Calculated properties

HSE gives selenium on the tellurium site in alpha-arsenic telluride (No. 12) (Wyckoff position 4i, 3-fold coordinated by As, average bond length 2.80 Å) (remark: this charge state isn't settled) a distance from the Se atom to its nearest neighbour, As (charge 0) of 2.49 Å and a displacement of the Se atom from the lattice site (charge 0) of 0.25 Å.
r2SCAN molecular dynamics gives the recoil ejection of TiF from the surface of initially bare TiN(100), then modified (added F: 2.8 per nm²) (kick along the outward normal to the group TiF as a whole, which has 5 Ti-N bonds to the surface and whose Ti lies 1.82 Å below the highest atom, 0.71 nm² cell at 0 K, one trajectory after a recoil of 8.526 eV) a force pulling the TiF back (at 10.35 fs) of 2.69 eV/Å, a force pulling the TiF back (at 22.29 fs) of 4.43 eV/Å, a force pulling the TiF back (at 35.94 fs) of 4.06 eV/Å, a force pulling the TiF back (at 55.16 fs) of 2.23 eV/Å, a force pulling the TiF back (at 77.61 fs) of 1.06 eV/Å and a force pulling the TiF back (at 111.3 fs) of 0.78 eV/Å.
r2SCAN+rVV10 with HSE06 band edges gives antimony on the magnesium site in tetragonal ordered Mg0.5Zn0.5Se (No. 115) (ordered alloy) a zero phonon line (hole capture at charge 0) of 2.08 eV, a relaxation energy (hole capture at charge 0) of 0.76 eV, a mean phonon energy (hole capture at charge 0) of 15 meV, a lower bound on the Huang Rhys factor (hole capture at charge 0) of 52.1, a classical barrier to nonradiative capture (hole capture at charge 0) of 0.57 eV and an emission width at 300 K (hole capture at charge 0) of 0.47 eV.
r²SCAN gives interstitial boron (B(i)) diffusion in orthorhombic titanium disilicide (TiSi2) (No. 63) (on the way B takes a site of Si and pushes that atom out, at the highest saddle for diffusion along [001], B next to 2 Ti and 4 Si) a Bader charge of B of -1.72 e and a Bader volume of B of 11.5 Å³.
r²SCAN gives an O atom (bonded to 3 Ga; 2.62 Å from the defect) at an O vacancy holding one H (charge -1; as H on metal; the missing O was bonded to 3 Ga; nearest metals Ga at 1.5 Å, Ga at 1.7 Å, Ga at 2.0 Å, Ga at 3.1 Å and Ga at 3.3 Å) in am-Ga2O3 (remark: not checked against measurements; a learned potential made the glass; metals trap two of the electrons; without the cell's charged background, about 0.2 eV higher per unit of positive charge; with the core hole its sign may differ) an initial-state O 1s binding-energy shift (relative to its element's mean in the defect-free film) of 0.21 eV and an initial-state O 1s binding-energy shift (relative to the same atom without the defect) of 0.02 eV.
LC-ωPBE-D3(BJ)/SMD//B3LYP-D4 predicts that the oxidative reaction of the ClO⁻ ion with the Ge–Ge linkage of Ge(OH)3–GeH3 (a molecular model of germanium) in aqueous medium (etchant conc. 1 M, single-step oxidation, 3 added explicit H₂O) (remark: this method missed its lab check; only the oxidant's O transfer was searched, and its Cl transfer may be much faster; ωB97M-V's barriers for Ge and SiGe are far above those from measured etch rates) has a Gibbs energy barrier at 25 °C (largest rise from the reactants or any minimum reached first) of 107.9 kJ/mol and a log10 of the Eyring rate per bond in s⁻¹ (25 °C, 1 mol/L of etchant) of -6.1.
r2SCAN+rVV10 gives the reaction Si-O + HBr → Si-Br + H-O of one molecule with one Si-O bond in amorphous Si36O75H6 cell representing SiO2 with one OH per six silicon atoms (product of attack on a representative 1.61 Å Si–O bond, attacked Si initially coordinated by 4 O, leaving O by 2 Si at 170° to that bond) (remark: the glass is a bond-switching model; the attacked bond doesn't fully break) a Bader charge of the attacked Si of 3.15 e, a Bader charge of the leaving O of -1.52 e, a Bader charge of the molecule's Br of -0.66 e and a Bader charge of the transferred H of 0.66 e.
HSE06 on r2SCAN geometries gives an In atom (bonded to 5 O at 2.06 to 2.17 Å) in amorphous In-Zn mixed oxide with a molar In-to-Zn ratio of 2:1 (sample 4, generated by quenching, no defect introduced) (remark: such values missed their lab check, which had only other elements; a learned potential made the glass) a quadrupole coupling C_Q of ¹¹⁵In of -154 MHz.
HSE06 ΔSCF on r2SCAN+rVV10 geometries predicts that an Al atom (in C4H10AlO; bonded to O and C, and to 2 Ge of the surface) of the adsorbed product of the step AlMe2(OiPr) → AlMe(OiPr)* + Me* on bare Ge(100) p(2×2) surface with tilted dimers (adsorbed at an areal density of 0.78/nm²) (remark: not checked against measurements; the product may have lower forms) has a core-level Al 2p3/2 binding-energy shift (relative to Al bonded to O and 2 C in gaseous AlMe2(OiPr)) of -0.77 eV.
r²SCAN predicts that an O atom (bonded to 3 In and 1 Ga; to 2 In and 1 Ga without the defect; 3.65 Å from the defect) at an O vacancy holding two H (charge +2; as one H on metal and a hydroxyl; the missing O was bonded to 3 In and 1 Ga; nearest metals In at 2.1 Å, Ga at 2.2 Å, In at 2.2 Å, In at 2.5 Å and In at 3.4 Å) in amorphous In-Ga mixed oxide with a molar In-to-Ga ratio of 3:1 (remark: such values missed their lab check; a learned potential made the glass) has a quadrupole coupling C_Q of ¹⁷O of -3.08 MHz and a field-gradient asymmetry η of 0.41.
r²SCAN predicts that an O atom (bonded to 2 Ga and 1 Zn; 3.38 Å from the defect) at interstitial H (charge -1; as H on metal; nearest metals Zn at 1.7 Å, Ga at 1.7 Å, Zn at 2.6 Å, Ga at 3.2 Å and In at 3.3 Å) in amorphous phase of In-Ga-Zn-O with 1:1:2 cation stoichiometry (remark: such values missed their lab check; a learned potential made the glass; usually not the lowest form at this charge; includes a lasting rearrangement of the glass) has a quadrupole coupling C_Q of ¹⁷O of 3.83 MHz and a field-gradient asymmetry η of 0.33.
optB88-vdW//rev-vdW-DF2 gives the reaction Rh(CH2CHCH2)(CO)2* → Rh(CH2CHCH2)(CO)* + CO* on Si-terminated MnP-type RhSi(011) (axes b < a < c) precovered with 3.8 N(CH3)2 per nm² (simulation cell of 1.58 nm² in the surface plane) (remark: the same calculation in rev-vdW-DF2 missed its lab check on clean surfaces' barriers; the clean surface's value is doubtful) an energy of the transition state less that on the clean surface, both relative to the gas of 0.98 eV.